compound  space group  case  theory  result
V6IrSb  Pm-3  -  r²SCAN  number of 3d electrons per vanadium atom in filled states 4.0; centroid of the occupied V 3d PDOS (EF = 0) -1.80 eV; number of 5d electrons per iridium atom in filled states 7.8; centroid of the occupied Ir 5d PDOS (EF = 0) -3.82 eV; number of 5s electrons per antimony atom in filled states 1.4; centroid of the occupied Sb 5s PDOS (EF = 0) -11.30 eV
HfPdPt  P-3m1  -  r²SCAN  maximum ρλ over the transport axes 11.1 ×10⁻¹⁶ Ω m²
Sr3Pd  Cmcm  -  r²SCAN+rVV10  real dielectric function ε1(633 nm) -7.1; imaginary permittivity ε″ at 633 nm 7.3
C16H12Cl2O3  Cc  -  r²SCAN+rVV10  minimum hydrogen–oxygen bond distance d_min 0.97 Å; minimum carbon–hydrogen bond distance d_min 1.08 Å; minimum carbon–oxygen bond distance d_min 1.22 Å; shortest C–C bond length 1.39 Å; minimum carbon–chlorine bond distance d_min 1.73 Å
K2BaSbF  P4/mmm  Sb-121 Moessbauer spectrometry  r²SCAN+rVV10  chemical isomer shift of antimony with respect to InSb 1.32 mm/s; electric quadrupole interaction parameter eQV_zz for antimony -1.76 mm/s; zz component of the Sb electric-field-gradient tensor in its principal axis system 4.02 ×10²¹ V/m²; asymmetry parameter η of the Sb EFG tensor 0.00
Cs3AlH6  Fm-3m  -  r²SCAN  energy above the convex hull 9 meV/atom; cohesive energy 2.27 eV per atom; theoretical density 3.68 g/cm3
Ba4Cr2TaS9  P321  -  r²SCAN  computed electronic band gap 0.56 eV
PtSeS  P3m1  -  r²SCAN+rVV10  B/G 1.46; speed of sound (longitudinal) 3.31 km s⁻¹; transverse speed of sound 1.98 km s⁻¹; mean sound speed 2.19 km s⁻¹; Debye temperature (ΘD) 241 K; lower limit of lattice thermal conductivity 0.55 W/(m·K)
TaNb4S8  P6_3/mmc  -  r²SCAN  average Ta Bader charge 1.89 e; average Nb Bader charge 1.51 e; average S Bader charge -0.99 e
EuZnOSe  P6_3mc  -  r²SCAN  volume magnetization μ0M 1.01 T; spin polarization P at the Fermi energy 88 %
Mg2FeO3  P-1  -  r²SCAN+U  magnetic moment 0.00 Bohr magnetons per atom
BaSrCuTe3  Cmcm  -  r²SCAN+rVV10  density of states at the Fermi level with spin-orbit coupling 0.48 per eV per atom
HfCoPdGa  F-43m  -  r²SCAN  color coordinate L* 73; redness (a*) -4; CIELAB b* 3; C* 5
Pb4ZrTi3O12  I4mm  -  r²SCAN shifted to the HSE06 gap  direct absorption edge (α = 1 μm⁻¹) 4.04 eV; computed offset of the absorption onset above the band gap 0.71 eV; direct absorption edge (α = 10 μm⁻¹) 4.58 eV; optical absorption coefficient for vertical transitions at a wavelength of 589 nm 0.00 per μm; photovoltaic efficiency limit of a 0.5 μm film from direct optical transitions 0.3 %
K2NaVI6  R-3  -  r²SCAN+U+rVV10  magnitude of the Na quadrupole coupling constant 0.370 MHz; highest nuclear quadrupole resonance frequency of sodium 0.185 MHz; zz component of the V electric-field-gradient tensor in its principal axis system 6.84 ×10²¹ V/m²; asymmetry parameter η of the V EFG tensor 0.00; magnitude of the V quadrupole coupling constant 8.60 MHz; highest nuclear quadrupole resonance frequency of vanadium 1.84 MHz
Sr2Zn3Al4Ge  P-4m2  -  r²SCAN  wavelength of the dip in reflectivity 520 nm; dip reflectivity R_dip 54 %